DFT results

Q: What does PET-OMat-S+D3(BJ) (machine-learned potential) give for CuTaS₃ (Pnma, #62) (ε_biax = -1.2% in the (001) plane)?
A: The energy relative to the unstrained cell is 2.065 meV/atom and the mean in-plane stress, positive in tension is -1.489 GPa.

Task: estimate the MACE-MPA-0 (machine-learned potential) result for TiGeSi (C2/c, #15) (ε_[001] = +1%, uniaxial).
Answer: energy relative to the unstrained cell 1.275 meV/atom and uniaxial stress, positive in tension 2.689 GPa